First-principles data

Q: What does ωB97M-V/C-PCM//B3LYP-D4 give for wet-chemical oxidation of the Ge-Ge bond in the germanium model cluster Ge(GeH3)2(OH)-GeH3 by aqueous H2O2 containing HF (3 further explicit waters, etchant at 1 mol/L, its parts already together, an alternative to the lowest path found, one-step oxidation) (remark: this method missed its lab check; probably too high, as this functional overestimates saddles with a long O-O bond; ωB97M-V's barriers for Ge and SiGe are far above those from measured etch rates)?
A: The maximum Gibbs energy rise from the reactants or any minimum to a later transition state at 25 °C is 153.1 kJ/mol.

Q: What does ωB97M-V/C-PCM//B3LYP-D4 give for aqueous-phase Si–N bond breaking by HCl in silicon nitride modeled by the Si(NH2)2F-NHSiH3 cluster (3 further explicit waters, etchant at 1 mol/L, its parts already together, associative path) (remark: this method missed its lab check; probably overstates the barrier, as another protonated group would leave first; another of the molecules may react from a side branch more easily; ωB97M-V's Si-N barriers are far below those from measured etch rates)?
A: The maximum Gibbs energy rise from the reactants or any minimum to a later transition state at 25 °C is 75.2 kJ/mol and the common logarithm of the transition-state theory (TST) rate per bond per second with 1 molar pre-associated etchant at 25 °C is -0.4.

Task: estimate the r²SCAN-D4/SMD//B3LYP-D4 result for Si-H cleavage, Si(CH3)3-H cluster for H-rich SiC or SiCO, OH⁻, aqueous (3 further explicit waters, etchant at 1 mol/L, associative path) (remark: this method missed its lab check).
Answer: maximum Gibbs energy rise from the reactants or any minimum to a later transition state at 25 °C 81.8 kJ/mol and log10 of the pseudo-first-order Eyring rate constant per bond in s⁻¹ at 25 °C and 1 mol/L etchant -1.5

Q: What does r²SCAN-D4/SMD//B3LYP-D4 give for bond-breaking attack by two HF on the Si–C bond of the low-k SiOCH model cluster Si(OH)2F–CH3 in water (3 further explicit waters, etchant at 1 mol/L, its parts already together, a second alternative to the lowest path found, associative path) (remark: this method missed its lab check)?
A: The maximum Gibbs energy rise from the reactants or any minimum to a later transition state at 25 °C is 137.5 kJ/mol.

Q: What does PBE0-D3(BJ)/SMD//B3LYP-D4 give for the aqueous cleavage of the Si-N bond of Si(SiH3)3-NHSiH3 (a cluster model of silicon-rich nitride) by HF2⁻ (3 further explicit waters, etchant at 1 mol/L, associative path) (remark: this method missed its lab check; ωB97M-V's Si-N barriers are far below those from measured etch rates)?
A: The maximum Gibbs energy rise from the reactants or any minimum to a later transition state at 25 °C is 55.1 kJ/mol and the log10 of the pseudo-first-order Eyring rate constant per bond in s⁻¹ at 25 °C and 1 mol/L etchant is 3.1.

Q: What does r²SCAN-D4/SMD//B3LYP-D4 give for the aqueous cleavage of the Si-Cl bond of Si(SiH3)3-Cl (a cluster model of silicon after a halogen's etch) by HF (6 further explicit waters, etchant at 1 mol/L, associative path) (remark: this method missed its lab check; rough, as its top isn't a saddle)?
A: The maximum Gibbs energy rise from the reactants or any minimum to a later transition state at 25 °C is 35.3 kJ/mol and the log10 of the pseudo-first-order Eyring rate constant per bond in s⁻¹ at 25 °C and 1 mol/L etchant is 6.6.

Q: What does ωB97M-V/SMD//B3LYP-D4 give for the aqueous cleavage of the Si-O bond of Si(OH)F2-OSiH3 (a cluster model of SiO2) by OH⁻ (4 further explicit waters, etchant at 1 mol/L, associative path) (remark: this method missed its lab check)?
A: The maximum Gibbs energy rise from the reactants or any minimum to a later transition state at 25 °C is 64.5 kJ/mol and the log10 of the pseudo-first-order Eyring rate constant per bond in s⁻¹ at 25 °C and 1 mol/L etchant is 1.5.

Task: estimate the PBE0-D3(BJ)/SMD//B3LYP-D4 result for the Ge(OH)F2-GeH3 + H2O2 reaction in water (Ge–Ge bond oxidation, Ge cluster model) (3 further explicit waters, etchant at 1 mol/L, an alternative to the lowest path found, multistep oxidation) (remark: this method missed its lab check; ωB97M-V's barriers for Ge and SiGe are far above those from measured etch rates).
Answer: maximum Gibbs energy rise from the reactants or any minimum to a later transition state at 25 °C 97.5 kJ/mol

Task: estimate the PBE0-D3(BJ)/SMD//B3LYP-D4 result for H3PO4 attack on a Si(OSiH3)F2-OSiH3 cluster representing SiO2 with Si–O bond rupture in aqueous medium (no further explicit waters, etchant at 1 mol/L, associative path) (remark: this method missed its lab check).
Answer: maximum Gibbs energy rise from the reactants or any minimum to a later transition state at 25 °C 59.0 kJ/mol and log10 of the pseudo-first-order Eyring rate constant per bond in s⁻¹ at 25 °C and 1 mol/L etchant 2.5

Q: What does DLPNO-CCSD(T)/CBS//B3LYP-D4 plus ωB97M-V/SMD solvation give for the reaction Si(SiH3)F2-SiH3 + HF2⁻ (Si-Si cleavage, aqueous, Si cluster model) (2 further explicit waters, etchant at 1 mol/L, associative path) (remark: this method missed its lab check)?
A: The maximum Gibbs energy rise from the reactants or any minimum to a later transition state at 25 °C is 64.2 kJ/mol and the log10 of the pseudo-first-order Eyring rate constant per bond in s⁻¹ at 25 °C and 1 mol/L etchant is 1.6.

Q: What does ωB97M-V/SMD//B3LYP-D4 give for the aqueous cleavage of the Zn-O bond of Zn(OH)(H2O)2-OGa(OH)2(H2O) (a cluster model of an oxide of In, Ga, Zn or Sn, such as IGZO or ITO) by H2O2 (keeping its O-O bond) (3 further explicit waters, etchant at 1 mol/L, a path on which the metal first binds the new group) (remark: this method missed its lab check; the metal has fewer neighbors than in many solids, so may react far more easily than its film; the metal may hold too few waters; ωB97M-V's barriers on metals are below measured ones; forms with a further bridge, which can be much lower, were left out)?
A: The maximum Gibbs energy rise from the reactants or any minimum to a later transition state at 25 °C is 26.4 kJ/mol and the log10 of the pseudo-first-order Eyring rate constant per bond in s⁻¹ at 25 °C and 1 mol/L etchant is 8.2.

Task: estimate the PBE0-D3(BJ)/SMD//B3LYP-D4 result for the aqueous oxidation of the Si-H bond of SiH-H on an edge of a ten-atom cage cut from silicon and capped with H, as on a (100) face (a cluster model of silicon) by H2O2 with NH3 (3 further explicit waters, etchant at 1 mol/L, its parts already together, multistep oxidation) (remark: this method missed its lab check).
Answer: maximum Gibbs energy rise from the reactants or any minimum to a later transition state at 25 °C 91.9 kJ/mol and common logarithm of the transition-state theory (TST) rate per bond per second with 1 molar pre-associated etchant at 25 °C -3.3

Q: What does ωB97M-V/SMD//B3LYP-D4 give for the aqueous cleavage of the Si-O bond of Si(OH)3-OB(OH)3⁻ (a cluster model of borosilicate glass) by water (helped by NH3) (3 further explicit waters, etchant at 1 mol/L, associative path) (remark: this method missed its lab check)?
A: The maximum Gibbs energy rise from the reactants or any minimum to a later transition state at 25 °C is 64.6 kJ/mol, the log10 of the pseudo-first-order Eyring rate constant per bond in s⁻¹ at 25 °C and 1 mol/L etchant is 1.5 and the log k_2 (Eyring, per bond, k_2 in M⁻¹ s⁻¹, 25 °C, infinite dilution) is 1.5.

Q: What does ωB97M-V/C-PCM//B3LYP-D4 give for the aqueous oxidation of the Si-H bond of SiH2(SiH3)-H (a cluster model of silicon) by peracetic acid (3 further explicit waters, etchant at 1 mol/L, an alternative to the lowest path found, multistep oxidation) (remark: this method missed its lab check)?
A: The maximum Gibbs energy rise from the reactants or any minimum to a later transition state at 25 °C is 153.9 kJ/mol.

Q: What does ωB97M-V/SMD//B3LYP-D4 give for the aqueous oxidation of the Si-Si bond of SiH(OH)2-SiH3 (a cluster model of silicon) by ClO⁻ (3 further explicit waters, etchant at 1 mol/L, multistep oxidation) (remark: this method missed its lab check; only the oxidant's O transfer was searched, and its Cl transfer may be much faster)?
A: The maximum Gibbs energy rise from the reactants or any minimum to a later transition state at 25 °C is 35.7 kJ/mol, the log10 of the pseudo-first-order Eyring rate constant per bond in s⁻¹ at 25 °C and 1 mol/L etchant is 6.5 and the log k_2 (Eyring, per bond, k_2 in M⁻¹ s⁻¹, 25 °C, infinite dilution) is 6.5.

Task: estimate the DLPNO-CCSD(T)/CBS//B3LYP-D4 plus ωB97M-V/SMD solvation result for aqueous H2O2 oxidation of Si–H in Si(SiH3)(OH)2-H with HF present, a cluster model of Si (3 further explicit waters, etchant at 1 mol/L, its parts already together, multistep oxidation) (remark: this method missed its lab check).
Answer: maximum Gibbs energy rise from the reactants or any minimum to a later transition state at 25 °C 109.2 kJ/mol and common logarithm of the transition-state theory (TST) rate per bond per second with 1 molar pre-associated etchant at 25 °C -6.3